Germanium at an interstitial site in intermetallic TaNi6Al (#194) was studied in r²SCAN (remark: with the framework broken), where its binding energy E_b of one inserted Ge atom equals -4.18 eV.
Interstitial Ge in Ca2ScO3 (Immm) was studied in r²SCAN (remark: with the framework broken), where its binding energy E_b of one inserted Ge atom equals -3.15 eV.